First-principles data

Mo diffusion in bulk fcc Rh
functional: r2SCAN
remark: this method missed its lab check
activation energy including any defect formation: 3.93 eV